Computed values

crystal & system & functional & remark & initial-state contribution to the O 1s binding energy shift from the average over O atoms in the defect-free film [eV] & O 1s binding energy shift in the initial-state approximation, relative to the same atom without the defect [eV] \\
\hline
amorphous InGaZnO4 (cooled at 3 K/ps) & O atom (bonded to 2 In and 1 Ga; 2.93 Å from the defect) at an O vacancy (charge 0; the missing O was bonded to 2 In and 1 Ga; nearest metals Ga at 1.5 Å, In at 1.8 Å, In at 2.4 Å, Zn at 3.2 Å and Zn at 3.2 Å) & r2SCAN & not checked against measurements; a learned potential made the glass; with the core hole its sign may differ & -0.15 & -0.19 \\